Computed values

With MS-PBEl, we obtain for the (100) surface of Pd2SeS3 (space group P21) (17.3 Å film) an ionization potential (IP) of 4.70 eV.

With r2SCAN+D3(BJ), we obtain for the orthorhombic Sc2S3 (001) surface (space group #70) (10.9 Å slab) an ionization potential (IP) of 5.82 eV.

Calculations on the orthorhombic CsPb2Cl5 (100) surface (space group #71) (8.7 Å slab) with r2SCAN+rVV10 yield an ionization potential (IP) of 6.58 eV.

Calculations on the monoclinic Cs2SrZn2Se4 (110) surface (space group #12) (12.2 Å slab) with DFT-HSE06 yield an ionization potential (IP) of 5.46 eV.

With DFT-PBEsol, we obtain for the orthorhombic Ag2SnSe3 (010) surface (space group #43) (6.4 Å slab) an ionization potential (IP) of 5.16 eV.

Calculations on the trigonal ordered Cs0.5K0.5CdP (11-20) surface (space group #164) (8.8 Å slab) with DFT (LDA) yield an ionization potential (IP) of 3.65 eV.

Calculations on P substituting for S (site 1 of 3) in a sheet of InAlS3 (1 in 24) with GAM (remark: doubtful) yield an ionization potential (IP) of 6.48 eV.

With r2SCAN+SOC, we obtain for the tetragonal YAgS2 (001) surface (space group #113) (8.2 Å slab) an ionization potential (IP) of 5.70 eV.